{"formula": "LiVF₆", "sg": "C2/m", "xc": "HSE06+BSE", "binding energy of the lowest Q = 0 exciton [eV]": 3.541, "photon energy of the first optically allowed exciton resonance [eV]": 2.813}